Computed values

We ran rev-vdW-DF2 on a bilayer of boron phosphide on MoSSe (Se-Mo-S from the bottom) midway between AbA Bc and AbA Ca stacking (stacking sequence read from the bottom up, capital letters denote anions, lattice-matched by strain) (remark: not checked against measurements; sensitive to the choice of valence shells) and found that its ΔE relative to AbA Bc stacking is 26.17 meV per unit cell and its d_int (distance between the layers' facing atomic planes) is 3.421 Å.